{"compound": "W (110), bare", "system": "reaction Zr(NMe2)4 → Zr(NMe2)3* + NMe2* (Zr(NMe2)4 = tetrakis(dimethylamido)zirconium), 1.13 nm² supercell", "method": "r2SCAN+rVV10", "remark": "crowded by its periodic images", "dTS(Zr–N) of the bond cleaved in the reaction [Å]": 3.51, "TS imaginary frequency (lower bound) [1/cm]": 107}